First-principles data

Al-site Co at the [1-10] symmetric tilt Σ3 (111) grain boundary in CsCl-type NiAl, segregation site: most compressed Al, boundary area per solute atom = 0.57 nm²
functional: r2SCAN
remark: not checked against measurements
segregation energy relative to a substitutional site in bulk NiAl (negative = favorable segregation): -0.07 eV